N12-SX run on HgZnSe2 (110) (space group I-42d, #122), 8.3 Å thick film finished: E_vac − E_VBM = 5.87 eV
r2SCAN+rVV10 run on Hf3Rh2NiGa3 (space group P-62m) finished: average DOS within approximately ±0.2 eV of the Fermi level = 0.474 states/eV per atom
SOGGA11 run on NiCu15 (space group P-6m2, #187), neutral Cu monovacancy (site 3 of 5), copper-rich, 48 atoms/cell (remark: doubtful: it includes the strain energy of another functional's geometry) finished: energy of formation = 0.55 eV
GGA-PBEsol run on ScBi2AlO6 (space group P21/c, #14), substitutional Cd impurity at the Bi site, sublattice concentration 1/8 finished: energy of substitution = 1.26 eV
r²SCAN run on Gd3Pd3Cd2Sn (space group Amm2, #38) (remark: doubtful: it includes the strain energy of another functional's geometry) finished: mixing energy relative to GdPdSn and GdPdCd in the P-62m structure = 7.563 meV atom⁻¹
PET-MAD-S 1.6 (machine-learned potential) run on YGa3 (space group Pm-3m), neutral Ga vacancy, 32-atom cell, Y-rich finished: energy of formation = 0.13 eV
HSE run on SiBi3O7 (space group P63), neutral O vacancy (3-fold site), 44-atom cell, from the pure elements (remark: doubtful: it includes the strain energy of another functional's geometry) finished: energy of formation = -1.48 eV
r²SCAN run on Ni2AuAgSn4 (space group C2/m, #12) finished: E_f = -0.13 eV per atom
MGGAC run on Hf2MoPd (space group P4/mmm) finished: average DOS within approximately ±0.4 eV of the Fermi level = 0.641 states/eV per atom
GGA-PBEsol run on Zr4CoPd (space group P4/mcc, #124) finished: second-order elastic constant C33 = 187.6 GPa, second-order elastic constant C44 = 23.93 GPa, ν_VRH = 0.413, polycrystalline longitudinal sound velocity = 4.563 km/s, transverse elastic wave velocity in the polycrystal = 1.756 km/s, Debye temperature from elastic constants = 223.9 K
GGA-PBEsol run on NbWGe4 (110) (space group C2/m, #12), 12.4 Å thick film finished: ⟨d_NN⟩ = 2.657 Å, height difference between the highest and lowest nuclei in the film = 11.22 Å, closest atom–atom distance = 2.621 Å
SevenNet-0+D3(BJ) (machine-learned potential) run on Ba5Pb3O8 (space group I4mm) (remark: doubtful: the cell and its end members may not have kept one structure) finished: mixing energy relative to PbO and BaO in the P4/nmm structure = -16.57 meV atom⁻¹
GGA-PBEsol run on BaAg2AlSe4 (010) (space group I222, #23), 10.7 Å thick film finished: E_surf = 0.38 J/m2
r²SCAN run on PdSnS4 (space group P2/m, #10) finished: theoretical minimum direct energy gap = 1.082 eV
rMGGAC run on rock-salt NbC, substitutional Bi impurity at the Nb site, sublattice concentration 1/16 finished: average DOS within approximately ±0.4 eV of the Fermi level = 0.315 states/eV per atom
GGA-PBEsol run on Al3P2As (space group P3m1, #156), neutral H interstitial, supercell size: 24 atoms, reference: pure elements finished: energy of formation = 1.81 eV
DFT-LDA run on GeS2 (space group P42/nmc, #137), substitutional Si impurity at the Ge site, sublattice concentration 1/8 (remark: doubtful: it includes the strain energy of another functional's geometry) finished: energy of substitution = -0.97 eV
PET-OMAD-S (machine-learned potential) run on ZnCdHg2Te4 (space group Cm, #8) finished: E_f = -0.25 eV per atom
HSE run on Pd5Au2Sb (space group C2/m, #12), neutral O interstitial, 32-atom host supercell finished: average DOS within approximately ±0.4 eV of the Fermi level = 0.295 states/eV per atom
HSE12s run on YSc2S3 (11-20) (space group P-3m1, #164), 7.4 Å thick film finished: average DOS within approximately ±0.2 eV of the Fermi level = 0.415 states/eV per atom
GGA-PBEsol run on ScTe4 (space group P4/mcc, #124) finished: lowest zone-centre optic mode frequency (negative when imaginary) = 53.84 1/cm
WC run on ScAu3 (space group Pmmn), (100) surface, 4.8 Å film finished: E_surf = 1.38 J/m2
r²SCAN run on Ca2Nb3O8 (space group C2/m, #12), substitutional Bi impurity at the Nb site (site 2 of 2), sublattice concentration 1/6 (remark: doubtful: the average over energy may be far from the value at the Fermi level itself, and can even change the other way) finished: average DOS within approximately ±0.4 eV of the Fermi level = 0.224 states/eV per atom
r²SCAN run on MgY2CoO6 (11-20) (space group R-3, #148), 5.4 Å thick film finished: CBM depth below vacuum = 5.30 eV
r²SCAN run on perovskite YTiO3, substitutional Mo impurity at the Ti site, sublattice concentration 1/8 finished: net spin magnetic moment per cell = 10 μ_B
HSE run on Fr2KAlCl6 (110) (space group Fm-3m, #225), 15.0 Å thick film finished: theoretical band gap = 5.25 eV
r²SCAN run on CuCo2Te4 (space group I41/amd, #141), substitutional Sb impurity at the Te site, sublattice concentration 1/16 finished: cell length a = 7.564 Å, c = 10.68 Å, average bond length at the dopant site (4 nearest neighbors) = 2.562 Å, relative variation of the volume per atom = -0.303 %
rVV10 run on TaMo3S4Se4 (space group P1, #1), substitutional Te impurity at the Se site (site 3 of 4), sublattice concentration 1/8 finished: energy of substitution = 0.65 eV
MACE-MPA-0 (machine-learned potential) run on SrSnS2 (space group Pmc21), Br substituting for S (next to 4 Sn and 2 Sr), 1 in 16 finished: energy of substitution = -0.28 eV
GGA-PBEsol run on V2Co2Au (space group P4/mbm, #127) finished: average DOS within approximately ±0.4 eV of the Fermi level = 0.977 states/eV per atom
r2SCAN+D3(BJ)-ATM run on CsRhSe2 (11-20) (space group P-3m1, #164), 7.7 Å thick film finished: E_surf = 0.59 J/m2
PET-OMat-S (machine-learned potential) run on Ga4Al4ON7 (space group R3m), middle pair finished: energy change ΔE on forming the pair from isolated defects = 1.816 eV